First-principles data

Formula  Symmetry  Theory  Heat of formation [eV/atom]
monoclinic Cd₃₁CmPTe₂₃S₈  Cm, #8  r2SCAN+rVV10  -0.6